Computed values

PBEsol predicts that In2GaAs3 (I-4m2) ((001) biaxial strain, ε = -3%) has an energy relative to the unstrained cell of 13.40 meV/atom and a mean in-plane stress, positive in tension of -2.780 GPa. PBEsol gives SrLaScO4 (I4mm) a volume of 14.4 Å³/atom. PET-OMat-S (machine-learned potential) predicts that Fe5Co3Ni2 (P4/mmm) (remark: without LO-TO splitting) has a highest zone-center phonon of 268 cm-1. PBE predicts that AgCu7O4 (R-3m) (uniaxial strain ∥ [1-100]: -1.5%) has an energy relative to the unstrained cell of 0.209 meV/atom and a uniaxial stress, positive in tension of -0.305 GPa. PBE predicts that Co2GaAl (P4/mmm) (uniaxial strain ∥ [110]: +1%) has a lowest optical phonon at the zone centre (negative if imaginary) of 179.0 cm⁻¹. r2SCAN gives WCr3O8 (Pm) ((001) biaxial strain, ε = -1.5%) a density of states within about 0.4 eV of the Fermi level of 0.278 states/eV per atom, a spin polarisation near the Fermi level of 76.82 % and a largest spin moment on one atom of 2.213 μB. r²SCAN+rVV10 gives PdCd3 (Pm-3m) a lowest optical phonon at the zone centre (negative if imaginary) of 96.93 cm⁻¹. PET-MAD-S 1.6 (machine-learned potential) predicts that BaHgF4 (R-3m) has an elastic constant C44 of 24.85 GPa. PBE predicts that Mg3CuO4 (Pm-3m) has a lowest optical phonon at the zone centre (negative if imaginary) of 204.6 cm⁻¹. PET-OMat-S (machine-learned potential) predicts that Cs2PbGeI6 (Fm-3m) ((001) biaxial strain, ε = +1%) has an energy relative to the unstrained cell of 1.196 meV/atom and a mean in-plane stress, positive in tension of 0.391 GPa. PBE+D3(BJ) gives InS (indium(II) sulfide) (R3m) a bulk modulus of 30 GPa. PBEsol predicts that Li2NaAs (Fm-3m) has a hole mass (harmonic mean over directions) of 0.267 m_e, a shear modulus (Hill average) of 30.61 GPa, a Young's modulus (Hill average) of 72.44 GPa, an elastic constant C11 of 66.90 GPa and an elastic constant C12 of 23.73 GPa.